Calculations on the W_Hf defect in CdI2-type hafnium disulfide with r2SCAN+rVV10 (remark: the spin is unsure) yield an on-site magnetic moment of W in the -1 charge state, integrated over the PAW sphere of 2.06 μB.